DFT results

[r²SCAN+rVV10] triclinic Al2AuFe2Cs3H12 [P-1], (1-20) face, no spin: surface formation energy = 0.26 J m-2
[r2SCAN meta-GGA] tetragonal Be4PtCo3 [P4/mmm], (210) face: surface formation energy = 2.54 J m-2
[r2SCAN meta-GGA] tetragonal Zn2GeO4 [I-42d], (112) face: surface formation energy = 1.21 J m-2
[r2SCAN meta-GGA] monoclinic Al3IrHf2 [P21/m], (001) face: surface formation energy = 1.75 J m-2
[r²SCAN+rVV10] rhombohedral CdMg2Ag2Se4 [R-3m], (11-26) face (remark: perhaps lowered by a distortion): surface formation energy = 0.66 J m-2
[r2SCAN meta-GGA] monoclinic Ru4ThSb2As10 [C2/m], (100) face: surface formation energy = 1.07 J m-2
[r²SCAN+rVV10] triclinic Sn17Te7S24Cl20 [P1], (001) face: surface formation energy = 0.09 J m-2
[r2SCAN meta-GGA] orthorhombic CoYC [Pmmm], (012) face: surface formation energy = 1.66 J m-2
[r2SCAN meta-GGA] V4CAs3 [P63/mmc], (10-10) surface: surface formation energy = 1.93 J m-2
[r2SCAN meta-GGA] monoclinic SnPd3Mg6 [C2/c], (111) face: surface formation energy = 0.97 J m-2
[r²SCAN+rVV10] Sn3AsTe2 [P-3m1], (01-11) surface: surface formation energy = 0.43 J m-2
[r2SCAN meta-GGA] tetragonal Pd2BaAs2 [P4/mmm], (001) face, another cut: surface formation energy = 0.83 J m-2